Simulation summary

Compound, Space group, Case, Method, Remark, Result
unsupported 6-cation-layer ZrO2 (100) slab cleaved from the centrosymmetric orthorhombic Pbcn phase, -, "Miller indices referred to a 5.0 × 5.6 × 5.2 Å cell, NH substituted for O, 1 per 29 Å² surface cell on each side", r2SCAN+rVV10, not checked against measurements; the Pbcn crystal isn't quite a minimum; it may have no barrier to the lower form; only metastable, "effective coordination number in cation layer 1 from the surface, averaged over both faces 4.7; effective coordination number in cation layer 2 from the surface, averaged over both faces 6.2; effective coordination number in cation layer 3 from the surface, averaged over both faces 5.8"
amorphous BN with sp² bonding, -, "reaction B-N + HCl → B-Cl + H-N of one molecule with one B-N bond, lowest identified by screening such bonds", r2SCAN+rVV10, this method missed its lab check on reaction energies; the glass is a bond-switching model, energy of the product minus that of the free molecule plus the empty glass -2.53 eV
a regular C-O bond near the interface of SiO2 on 4H-SiC(1-100), -, "0.4 Å into the amorphous SiO2 from interface 1, total charge 0, reaction: C-O + H2O → C-OH + H-O", HSE06 + transition-state theory with a kT/h prefactor, "one path at one site in one model; may include a change elsewhere in the stack; more than one step, with one saddle converged; the reactants have a lower arrangement; not checked against measurements", "decadic logarithm of the forward rate constant in 1/s, corrected for zero-point energy, at 125 °C -13.2; decadic logarithm of the forward rate constant in 1/s, corrected for zero-point energy, at 400 °C -2.3"
amorphous In-Zn oxide (In:Zn = 1:2), -, "Zn atom (bonded to 4 O; to 5 O without the defect; 3.27 Å from the defect) at interstitial H (charge -1; as H on metal; nearest metals Zn at 1.6 Å, In at 2.2 Å, Zn at 2.4 Å, In at 3.1 Å and Zn at 3.1 Å)", r2SCAN meta-GGA, such values missed their lab check; a learned potential made the glass; usually not the lowest form at this charge, nuclear quadrupole coupling constant C_Q of ⁶⁷Zn 34.4 MHz; EFG tensor asymmetry 0.25
Ni at the coincidence-site interface joining Ru(0001) to TiN(001), -, "interfacial solute density of one atom per 1.01 nm², 16:11 surface cells in coincidence at 4.3°, TiN side strained by 3.1% and -0.2%", DFT (PBEsol), "the same calculation in r2SCAN missed its lab check; an idealized interface, with no sites tried inside the TiN", "change in Griffith work of interfacial separation per solute atom (Rice-Wang, negative if embrittling), solute on the ruthenium fracture surface 0.77 eV"
interstitial H near the SiO2/(001) Si interface stretched biaxially by 1.5%, -, "1.2 Å inside a-SiO2 from interface 1, coordinated by 1 Si (q = +1) or 1 H (q = -1)", HSE06 hybrid DFT, "one site in one model; a metastable level; its rebonding leaves an atom further out short of a bond; the defect moves or rebonds away from this site; the H stays a proton, with its electrons on the stack's own atoms; not converged with the cell's size; its depth differs with its charge; this method missed its lab check; includes rebonding", "total mass-weighted displacement, 0/-1 10.2 amu^½ Å"
OsSi, Pm-3m, "free-standing 1.18 nm diameter [110] nanowire, 36 atoms per repeat, as Os18Si18", PBEsol + non-self-consistent spin-orbit coupling on rescaled r2SCAN geometries, "functionals differ widely on its moments; its moments gain little, and may vanish with more k-points", DOS at EF 0.748 states/(eV atom)
Ge, Fd-3m, "ordered alloy with Si substituting for 1 of 16 Ge atoms, cell formula Ge15Si, SG R3m, charge 0, tensile axis [111], other σij = 0", HSE06 on r2SCAN geometries, "not checked against measurements; a rough estimate, from a coarse k-mesh; earlier instabilities weren't tested", tensile σ_ideal (estimated at r2SCAN ε_peak) 15.4 GPa
reaction Al(N(CH3)2)I2* → Al(N(CH3)2)I* + I* on Al-terminated D023-ZrAl3(110), -, -, rev-vdW-DF2, this method missed its lab check; no saddle was found on the path; the top lies below the separated reactants or products, "energy barrier of the proposed pathway from the adsorbed reactant -0.07 eV; apparent activation energy along the proposed path, relative to the reactant in the gas phase -2.91 eV"
a-SiO2/a-InGaZnO4 stack, -, O atom (bonded to 2 Si at 1.62 Å with an angle of 123°; 4.8 Å from the defect's centre; 5.7 Å into the amorphous SiO2 from the interface) at an O vacancy (charge 0; 3.2 Å into the amorphous SiO2 from the interface) in a stack, HSE06 ΔSCF, atoms' shifts narrowly missed their lab check; one small model of the interface, "ΔBE (O 1s, same atom, with defect minus without) -0.03 eV"
RhAl, Pm-3m, "Mn migration by the vacancy mechanism, on Al's site, paired with a vacancy of Al", PBEsol on r2SCAN geometries, not checked against measurements; activation energies built on it missed their lab check, "activation energy for migration in three dimensions 2.70 eV; highest saddle-point energy for solute jumps, relative to the most stable solute–vacancy pair 2.70 eV"
α-Al2O3, R-3c, "Zr on Al's site next to interstitial H, charge -2, spin 1, about C3 symmetry, nucleus: Al with 6 O at 1.84 to 1.98 Å, 4.77 Å from the atom with the most spin, mean of 3 alike", HSE06 hybrid DFT, "the sign means little, as η is near 1", quadrupole coupling constant CQ(²⁷Al) 2.33 MHz; asymmetry parameter of the electric-field-gradient (EFG) tensor 0.93